Simulation summary

formula; system; method; remark; result
amorphous InGaZnO₄ bearing 6.9 OH groups per square nanometer; Si atom (bonded to 2 H and 2 I, and to O of the surface) of intact adsorbed SiH2I2, surface coverage 0.86 nm⁻²; r²SCAN ΔSCF on r²SCAN+rVV10 geometries; "not checked against measurements; one small patch, and a learned potential made the glass; the surface is metastable, as it has a lower form; at best metastable, as a reacted form is lower"; "chemical shift of the silicon 2p3/2 binding energy relative to Si with 2 H and 2 I neighbours in SiH₂I₂ vapour -1.01 eV; initial-state Si 2p3/2 binding-energy shift vs. Si bound to 2 H and 2 I in SiH₂I₂(g) 0.08 eV; core-hole screening contribution to the Si 2p3/2 BE shift (referenced to Si with 2 H and 2 I bonded neighbors in SiH₂I₂ vapor) -1.09 eV"
amorphous SiO₂ bearing 4.1 OH groups per square nanometer; "Si atom (in Cl4Si2; bonded to Cl and Si, and to 2 O of the surface) of the adsorbed product of the step O-H* + O-Si(SiCl3)Cl2* → (O)2Si(SiCl3)Cl* + HCl (earlier: Si2Cl6 binds at O-H and loses Cl as HCl; SiCl3 = trichlorosilyl), surface coverage 0.69 nm⁻²"; r²SCAN ΔSCF on r²SCAN+rVV10 geometries; "not checked against measurements; one small patch, and a learned potential made the glass; the surface is metastable, as it has a lower form; the product may have lower forms"; "ΔEB(Si 2p3/2) relative to Si coordinated by 3 Cl and one Si in Si₂Cl₆ gas -0.64 eV; initial-state Si 2p3/2 CLS vs. Si with 3 Cl and one Si as nearest neighbors in Si₂Cl₆ vapor -0.31 eV; final-state contribution to the Si 2p3/2 core-level shift relative to Si bonded to 3 Cl and Si in gas-phase Si₂Cl₆ -0.33 eV"
clean Ir(111) surface; "Si atom (in SiH; bonded to H, and to 3 Ir of the surface) of reacted SiH4 (split into SiH (on Ir) and 3 × H (on Ir)), surface coverage 0.98 nm⁻²"; RPBE ΔSCF on r²SCAN+rVV10 geometries; "not checked against measurements; other products may be lower"; Si 2p3/2 chemical shift from silicon bonded to 4 H in the free SiH₄ molecule, vacuum-referenced by adding the adsorbate-free surface's work function -1.87 eV
pristine C54 TiSi₂(001); "Si atom (in SiH2; bonded to 2 H, and to 2 Si and Ti of the surface) of reacted SiH2I2 (split into SiH2 (on Si and Ti) and 2 × I (on Ti)), surface coverage 0.64 nm⁻²"; PBEsol ΔSCF on r²SCAN+rVV10 geometries; "not checked against measurements; the thin slab distorts; the surface is metastable, as it has a lower form; other products may be lower"; work-function-corrected Si 2p3/2 BE shift (adsorbate-free surface Φ added) relative to Si coordinated by 2 H and 2 I in gas-phase SiH₂I₂ -4.61 eV
clean CoSi₂(111) surface with Si–Co–Si trilayer termination; Si atom (bonded to 2 H and 2 N) of intact adsorbed SiH2(NHtBu)2, surface coverage 0.91 nm⁻²; PBEsol ΔSCF on r²SCAN+rVV10 geometries; "not checked against measurements; at best metastable, as a reacted form is lower"; core-level Si 2p3/2 binding-energy shift (relative to Si bonded to 2 H and 2 N in gaseous SiH2(NHtBu)2, after adding the adsorbate-free surface's work function) 0.00 eV
pristine (0001) facet of α-phase Al₂O₃; Si atom (bonded to O and 3 C) of intact adsorbed SiMe3(OMe), surface coverage 0.73 nm⁻²; r²SCAN ΔSCF on r²SCAN+rVV10 geometries; "not checked against measurements; at best metastable, as a reacted form is lower"; "core-level Si 2p3/2 binding-energy shift (relative to Si bonded to O and 3 C in gaseous SiMe3(OMe)) 0.47 eV; initial-state part of the Si 2p3/2 shift (relative to Si bonded to O and 3 C in gaseous SiMe3(OMe)) 1.27 eV; final-state (screening) part of the Si 2p3/2 shift (relative to Si bonded to O and 3 C in gaseous SiMe3(OMe)) -0.80 eV"
β-Si₃N₄ (0001) facet functionalized with NH₂ at 6.0/nm² and NH at 6.0/nm²; "Si atom (in C8H11O2Si; bonded to 2 O and C, and to N of the surface) of the adsorbed product of the step N-H* + SiPh(OMe)3 → N-SiPh(OMe)2* + MeOH, surface coverage 0.67 nm⁻²"; r²SCAN ΔSCF on r²SCAN+rVV10 geometries; "not checked against measurements; the product may have lower forms"; "core-level Si 2p3/2 binding-energy shift (relative to Si bonded to 3 O and C in gaseous SiPh(OMe)3) -1.44 eV; initial-state part of the Si 2p3/2 shift (relative to Si bonded to 3 O and C in gaseous SiPh(OMe)3) -0.43 eV; final-state (screening) part of the Si 2p3/2 shift (relative to Si bonded to 3 O and C in gaseous SiPh(OMe)3) -1.01 eV"
clean Rh(111) surface; "Si atom (in C4H12N2Si; bonded to 2 N, and to 3 Rh of the surface) of reacted SiH2(NMe2)2 (split into C4H12N2Si (on Rh) and 2 × H (on Rh)), surface coverage 1.01 nm⁻²"; RPBE ΔSCF on r²SCAN+rVV10 geometries; "not checked against measurements; other products may be lower"; core-level Si 2p3/2 binding-energy shift (relative to Si bonded to 2 H and 2 N in gaseous SiH2(NMe2)2, after adding the adsorbate-free surface's work function) -1.31 eV
clean NiAl(110); "Si atom (in Cl2HSi; bonded to H and 2 Cl, and to Ni of the surface) of reacted SiHCl3 (split into Cl2HSi (on Ni) and Cl (on Al and Ni)), surface coverage 1.08 nm⁻²"; r²SCAN ΔSCF on r²SCAN+rVV10 geometries; "not checked against measurements; other products may be lower"; "Si 2p3/2 binding energy shift vs. gaseous SiHCl₃ (reference Si bonded to H and 3 Cl) after adding the work function of the surface without the adsorbate -3.71 eV; initial-state part of the Si 2p3/2 shift (relative to Si bonded to H and 3 Cl in gaseous SiHCl3, after adding the adsorbate-free surface's work function) -0.80 eV; final-state (screening) part of the Si 2p3/2 shift (relative to Si bonded to H and 3 Cl in gaseous SiHCl3, after adding the adsorbate-free surface's work function) -2.91 eV"
Ge(100)-(2×1) with every dimer capped by one OH and one H, the OH groups aligned on one side of the row; "Si atom (in C3H9Si; bonded to 3 C, and to O of the surface) of the adsorbed product of the step O-H* + SiMe3(NMe2) → O-SiMe3* + HNMe2, surface coverage 0.78 nm⁻²"; HSE06 ΔSCF on r²SCAN+rVV10 geometries; "not checked against measurements; the product may have lower forms"; Si 2p3/2 binding energy minus that of Si coordinated by one N and 3 C in gas-phase N-(trimethylsilyl)dimethylamine -0.71 eV
clean RuAl(110); "Si atom (in Cl2Si; bonded to 2 Cl, and to Ru of the surface) of reacted SiCl4 (split into Cl2Si (on Ru) and 2 × Cl (on Al and Ru)), surface coverage 1.00 nm⁻²"; PBEsol ΔSCF on r²SCAN+rVV10 geometries; "not checked against measurements; other products may be lower"; Si 2p3/2 chemical shift from silicon bonded to 4 Cl in the free SiCl₄ molecule, vacuum-referenced by adding the adsorbate-free surface's work function -4.42 eV
bare monoclinic HfO2(-111); "Si atom (in SiH3; bonded to 3 H, and to O of the surface) of reacted trisilylamine (split into SiH3 (on O) and H6NSi2 (on Hf)), coverage 0.76 per nm²"; HSE06 ΔSCF on r²SCAN+rVV10 geometries; "not checked against measurements; other products may be lower"; Si 2p3/2 BE shift from the gas-phase SiH₃(NSi₂H₆) value for Si with bonds to 3 H and N -0.45 eV
bare W(110); "Si atom (in ClSi; bonded to Cl, and to 3 W of the surface) of the adsorbed product of the step SiH2Cl2 → SiH2Cl* + Cl*, coverage 0.88 per nm²"; RPBE ΔSCF on r²SCAN+rVV10 geometries; "not checked against measurements; the product may have lower forms"; work-function-corrected Si 2p3/2 BE shift (adsorbate-free surface Φ added) relative to Si coordinated by 2 H and 2 Cl in gas-phase SiH₂Cl₂ -3.59 eV
Ru(0001), with a quarter layer of O in hcp hollows (2×2); "Si atom (in ClHSi; bonded to H and Cl, and to O and Ru of the surface) of reacted SiH2Cl2 (split into ClHSi (on O and Ru), H (on Ru) and Cl (on Ru)), coverage 0.99 per nm²"; PBEsol ΔSCF on r²SCAN+rVV10 geometries; "not checked against measurements; other products may be lower"; work-function-corrected Si 2p3/2 BE shift (adsorbate-free surface Φ added) relative to Si coordinated by 2 H and 2 Cl in gas-phase SiH₂Cl₂ -2.98 eV
bare Si(100), with buckled dimers (p(2×2)); "Si atom (in C6H16NSi; bonded to 2 H and N, and to Si of the surface) of reacted SiH3(NiPr2) (split into C6H16NSi (on Si) and H (on Si)), coverage 0.85 per nm²"; HSE06 ΔSCF on r²SCAN+rVV10 geometries; "not checked against measurements; other products may be lower"; Si 2p3/2 BE shift from the gas-phase SiH₃(NiPr₂) value for Si with bonds to 3 H and N -0.31 eV
clean Co(0001) surface; "Si atom (in H5NSi3; bonded to 2 H and N, and to 3 Co of the surface; one of 2 alike) of reacted trisilylamine (split into H8NSi3 (on Co) and H (on Co)), surface coverage 1.19 nm⁻²"; RPBE ΔSCF on r²SCAN+rVV10 geometries; "not checked against measurements; other products may be lower"; Si 2p3/2 XPS chemical shift vs. Si bonded to 3 H and N in the free SiH₃(NSi₂H₆) molecule, corrected by adding the work function of the surface without the adsorbate -2.22 eV
clean Cu(111) surface; Si atom (bonded to 2 Cl, and to 3 Cu of the surface) of intact adsorbed SiCl2, surface coverage 1.14 nm⁻²; r²SCAN ΔSCF on r²SCAN+rVV10 geometries; "not checked against measurements; at best metastable, as a reacted form is lower"; "Si 2p3/2 chemical shift from silicon bonded to 2 Cl in the free SiCl₂ molecule, vacuum-referenced by adding the adsorbate-free surface's work function -3.99 eV; initial-state component of the Si 2p3/2 XPS chemical shift with respect to Si coordinated by 2 Cl in gaseous SiCl₂, after addition of the adsorbate-free substrate's work function 0.11 eV; relaxation contribution to the Si 2p3/2 chemical shift relative to Si bonded to 2 Cl in the free SiCl₂ molecule, after addition of the adsorbate-free substrate's work function -4.10 eV"
TiN(111) with a complete O monolayer at the would-be N positions and 1/3 ML of H bound to O; "Si atom (in C6H19N2Si, which has no bond to the surface; bonded to 2 N and 2 C) of reacted SiMe2(NMe2)2 (turned into C6H19N2Si (with H from the slab, with no bond to the surface)), surface coverage 1.08 nm⁻²"; RPBE ΔSCF on r²SCAN+rVV10 geometries; "not checked against measurements; an idealized termination; other products may be lower; the hole is probably overscreened in this small cell; a charge-transfer final state, so the main line may lie higher"; core-level Si 2p3/2 binding-energy shift (relative to Si bonded to 2 N and 2 C in gaseous SiMe2(NMe2)2, after adding the adsorbate-free surface's work function) 0.61 eV
Mo(110)-(2×1) with 0.5 ML of O in threefold hollow sites; Si atom (bonded to 2 H, and to 3 Mo of the surface) of intact adsorbed Si2H6, surface coverage 0.89 nm⁻²; r²SCAN ΔSCF on r²SCAN+rVV10 geometries; "not checked against measurements; partly dissociated, with a bond stretched by over 18%"; "binding-energy shift ΔEB of the Si 2p3/2 level from that of Si bound to 3 H and one Si in gaseous Si₂H₆ after addition of the adsorbate-free surface's work function φ -2.09 eV; initial-state contribution to the Si 2p3/2 core-level shift relative to Si bonded to 3 H and Si in gas-phase Si₂H₆ (work function of the adsorbate-free surface added) 0.94 eV; final-state effect on the silicon 2p3/2 core-level shift from silicon bonded to 3 H and another Si in an isolated Si₂H₆ molecule after vacuum-level alignment with the adsorbate-free surface's work function -3.03 eV"
clean cubic TaN(100) in a distorted geometry; "Si atom (bonded to N and 3 C; one of 2 alike) of intact adsorbed SiMe3(NHSiMe3), surface coverage 0.65 nm⁻²"; RPBE ΔSCF on r²SCAN+rVV10 geometries; "not checked against measurements; the thin slab distorts; the surface is metastable, as it has a lower form; the slab is probably too thin, so it may be 0.4 eV off; at best metastable, as a reacted form is lower; the hole is probably overscreened in this small cell"; core-level Si 2p3/2 binding-energy shift (relative to Si bonded to N and 3 C in gaseous SiMe3(NHSiMe3), after adding the adsorbate-free surface's work function) -0.22 eV
TiO₂(101) (anatase, clean surface); "Si atom (in C3H9Si; bonded to 3 C, and to O of the surface) of reacted SiMe3Cl (split into C3H9Si (on O) and Cl (on Ti)), surface coverage 0.86 nm⁻²"; HSE06 ΔSCF on r²SCAN+rVV10 geometries; "not checked against measurements; other products may be lower"; Si 2p3/2 XPS chemical shift vs. Si bonded to 3 C and one Cl in gas-phase TMCS -0.60 eV